Simulation summary

## wurtzite AlN [P63mc], Mg on Al's site next to a vacancy of N, charge -1, spin 1/2, about Cs symmetry, nucleus: N with 4 Al at 1.87 to 1.91 Å, 4.87 Å from the atom with the most spin, mean of 2 alike
PBEsol on HSE06 geometries results
isotropic ¹⁴N hyperfine coupling a: 19.7 MHz
axial ¹⁴N hyperfine coupling b (A∥ = a + 2b): 1.75 MHz
quadrupole coupling eQVzz/h of ¹⁴N: -0.09 MHz
net spin on the atom (in its Voronoi cell): 0.045 electrons

## c-BN, complex formed by O at the N position and a vacant B site, charge 0, spin 1, about C3v symmetry, nucleus: N with 3 B at 1.51 to 1.52 Å, with the most spin, mean of 3 alike
PBEsol on HSE06 geometries results
isotropic ¹⁴N hyperfine coupling a: 18.8 MHz
axial ¹⁴N hyperfine coupling b (A∥ = a + 2b): 12.4 MHz
quadrupole coupling eQVzz/h of ¹⁴N: 1.13 MHz
net spin on the atom (in its Voronoi cell): 0.478 electrons